First-principles data

When Ga2Ni2Sr in #139 is calculated with r2SCAN meta-GGA, the ΔEf is -0.39 eV atom⁻¹.

When AgI5Li4 in #160 is calculated with r2SCAN+rVV10, the ΔEf is -1.12 eV atom⁻¹.

When CoPtO2 in R-3m is calculated with r2SCAN+U, the ΔEf is -1.01 eV atom⁻¹.

When Al3GaO6 in #31 is calculated with r2SCAN meta-GGA, the ΔEf is -2.98 eV atom⁻¹.

When Mn3Ta6O11 in P-3m1 is calculated with r2SCAN meta-GGA, the ΔEf is -2.37 eV atom⁻¹.

We ran r2SCAN meta-GGA on Th2Au2InAl in P-4m2 and found that its ΔEf is -0.67 eV atom⁻¹.

When Mn2RhIr in I4/mmm is calculated with DFT (PBE), the ΔEf is -0.28 eV atom⁻¹.

We ran r2SCAN meta-GGA on BCrNiO4 in #62 and found that its ΔEf is -2.15 eV atom⁻¹.